amorphous In-Ga oxide (In:Ga = 2:1), defect-free, quenched sample 3; HSE06 ΔSCF on r²SCAN geometries (remark: such values missed their lab check; a learned potential made the glass); avg. O 1s − In 3d BE separation shift (sample minus In2O3 crystal): -0.13 eV; change in the mean core-level separation E_b(O 1s) − E_b(Ga 2p) compared with the β-Ga2O3 crystal: -0.48 eV
wurtzite aluminum nitride, defect pair of a silicon-on-aluminum substitution and an oxygen-on-nitrogen substitution (SiAl–ON), charge 0, Cs symmetry, local vibrational mode: the highest of 2, mostly of atoms other than the defect's O and Si, in a phonon gap; r²SCAN (remark: its lab check passed, but had no case like this); vibrational frequency in the harmonic approximation: 600 cm-1; harmonic frequency with the defect's ²⁸Si replaced by ³⁰Si: 598 cm-1
an O vacancy with added H near the interface of Al2O3 on Al0.25Ga0.75N(0001), 0.8 Å into the amorphous Al2O3 from interface 1, the Ga face, (0001), of Al0.25Ga0.75N against Al2O3; r²SCAN (remark: one site in one model; a nearby site is lower; a lower state of another sort isn't counted; a lower structure may be missing; the passivant doesn't stay bonded at the defect; not checked against measurements); E_b (>0 bound) vs. interstitial H at 4.8 Å in a-Al2O3, E_F = E_VBM(Al0.25Ga0.75N): -1.25 eV
palladium silicide (P-62m), solute Co atoms, chemical potentials bounded by the elemental phases or spontaneous vacancy formation, competing compounds not considered; RPBE on r²SCAN geometries (remark: not checked against measurements; this route is in doubt); activation energy for interstitial diffusion at equilibrium under Pd-rich conditions, referenced to the most stable site: 2.20 eV; activation energy for interstitial diffusion at equilibrium under Si-rich conditions, referenced to the most stable site: 2.74 eV